Formula  Space group  Case  Method  Remark  Result
cluster of 3 Co atoms on adsorbate-free Si(100) in the p(2×2) buckled-dimer reconstruction  -  -  r2SCAN+rVV10  this method missed its lab check; reactions weren't searched for, so a lower one may exist  energy difference E(surface bonds broken) − E(lowest intact form) -1.57 eV
aqueous SiH₂(OH)-SnH₃ + F⁻ reaction (Si–Sn cleavage, SiGeSn cluster model)  -  1 M etchant, 3 more waters treated explicitly, associative channel  PBE0-D3(BJ)/SMD//B3LYP-D4  this method missed its lab check; rough, as its top isn't a saddle  largest free energy barrier at 25 °C measured from the reactants or any preceding minimum 40.1 kJ mol⁻¹; base-10 logarithm of the per-bond Eyring rate in s⁻¹ at 25 °C and an etchant concentration of 1 mol L⁻¹ 5.8
F/2H-WS₂ (adatom on a free-standing monolayer, εxx = εyy = +4%)  -  -  rev-vdW-DF2  not checked against measurements  binding energy of the free neutral atom to the sheet (positive if bound) 1.72 eV
α-cristobalite SiO2(101) with 4.9 single silanols per nm²  -  Mn atom (in C5H5Mn; bonded to 5 C, and to 2 O of the surface) of the adsorbed product of the step O-H* + MnCp2 → O-Mn(C5H5)* + CpH, coverage 0.61 per nm²  r2SCAN+rVV10  the product may have lower forms  shortest Mn-C bond distance 2.33 Å; maximum Mn–C bond length 2.39 Å; shortest Mn–O bond length to the surface 1.94 Å; largest Mn(adsorbate)–O(surface) bond distance 2.31 Å; height relative to the topmost heavy atom of the surface before adsorption 0.9 Å
Rh(110)/Hf₀.₅Zr₀.₅O₂(100)/Rh(110) heterostructure in short circuit with Hf₀.₅Zr₀.₅O₂ in the P42/nmc phase  -  8 cation planes thick, ordered alloy, clamped to the polar phase's lattice, pseudocubic indices, fourfold axis in the plane along the polar phase's long axis, fcc Rh strained to fit the film, abrupt single-domain model, at the wider of its two interfaces  r2SCAN+rVV10  not checked against measurements; the film didn't stay uniform, so its phase and any polarization are only the starting ones; the film reconstructed here  Hf(film)–Rh(electrode) contacts per unit interface area 7.6 per nm²; closest Hf(film)···Rh(electrode) contact 2.85 Å; average Hf(film)–Rh(electrode) contact distance 3.23 Å
sapphire (Al₂O₃)  -  ruthenium interstitial (Ruᵢ), charge +1, spin 1/2, about Ci symmetry, nucleus: O with 4 Al at 1.89 to 2.13 Å and 1 Ru at 2.08 Å, 2.08 Å from the atom with the most spin, mean of 4 alike  HSE06  the sign means little, as η is near 1  ¹⁷O CQ 2.17 MHz; nuclear quadrupole coupling asymmetry η 0.90
a single Cu adatom at an A step (with a square microfacet) of Pd(111)  -  -  r2SCAN+rVV10  this method missed its lab check on barriers; the slab's magnetism may be an artefact  terrace migration energy for hopping, upper terrace 0.128 eV; energy barrier for hops parallel to the step, at its lower edge 0.463 eV; downhill hopping barrier across the step, from the upper edge 0.549 eV; ESB for a descending hop (descent transition state relative to terrace transition state) 0.466 eV; energy barrier for an adatom at the upper step edge to descend by exchange with a step-edge atom 0.436 eV; ΔEES for the exchange mechanism, ETS(descent) − ETS(terrace) 0.352 eV
reaction Hacac* → acac* + H* on Al-terminated Ni2Al3(10-11)  -  Hacac: acetylacetone (enol), acac: acetylacetonate  r2SCAN+rVV10//rev-vdW-DF2  the same calculation in rev-vdW-DF2 missed its lab check  activation barrier relative to the adsorbed reactant 1.21 eV; apparent activation barrier, referenced to the gas-phase reactant -1.88 eV
rearranged form of fluorinated wurtzite ZnO(10-10), with F  -  recoil ejection of F from the surface, kick 25° from the outward normal at a random open azimuth to the outermost F, which has 2 F-Zn bonds to the surface, 1.34 nm² cell at 0 K  r2SCAN molecular dynamics  not checked against measurements; a weaker kick sends it skimming sideways, and might free it in the end; from the kinematics of one elastic head-on hit from behind, so not a sputtering threshold  minimum incident He ion energy to reach the recoil threshold 11.3 eV; minimum incident Ne ion energy to reach the recoil threshold 6.53 eV; minimum incident Ar ion energy to reach the recoil threshold 7.47 eV; minimum incident Kr ion energy to reach the recoil threshold 10.8 eV; minimum incident Xe ion energy to reach the recoil threshold 14.8 eV; minimum incident electron energy to transfer the threshold recoil energy 53.7 keV
AlHF(ads) → AlF(ads) + H(ads) on Al-terminated D023-ZrAl₃(110)  -  -  r2SCAN+rVV10//rev-vdW-DF2  the same calculation in rev-vdW-DF2 missed its lab check  activation barrier relative to the adsorbed reactant 0.40 eV
reaction HF* → F* + H* on Al/Cu-terminated θ-CuAl2(101)  -  -  optB88-vdW//rev-vdW-DF2  not checked against measurements  reaction energy at infinite separation of the adsorbed species -1.62 eV
ordered Hf₀.₅Zr₀.₅O₂  Pc  magnesium on the hafnium site adjacent to an oxygen vacancy (MgHf–VO), polar orthorhombic phase, Hf and Zr in alternate (001) planes, charge +1, spin 1/2, on the O site with 2 Hf and 1 Zr at a mean 2.11 Å, about C1 symmetry, nucleus: Hf with 7 O at 2.03 to 2.28 Å, 3.16 Å from the atom with the most spin  r2SCAN on HSE06 geometries  this charge is never the stable one  integrated spin magnetization in the atom's Voronoi volume -0.004 electrons